First-principles data

| Crystal | Space group | Case | Functional | Calculated band gap [eV] |
|---|---|---|---|---|
| ordered Hf₀.₂₅Zr₀.₅Ti₀.₂₅O₂ | P4̄2m, No. 111 | (100) in-plane biaxial strain of +0.5% | evGW@r2SCAN | 6.17 |